Simulation summary

* In$_{3}$Rh (P6$_{3}$/mmc): DFT-PBEsol density 9.18 g/cc, DOS(E$_{F}$) 0.386 per eV per atom
* GeS$_{2}$ (I$\bar{4}$2d): DFT-r2SCAN κ$_{L}$ along the highest-κ direction at room temperature (r2SCAN, BTE) 8.99 W/(m·K)
* VNbYCaO$_{6}$ (Pc): r2SCAN+U incompressibility 165 GPa
* NiZnAl4 (R-3m), (0001) surface, no spin: DFT-PBEsol work function Φ 4.2 eV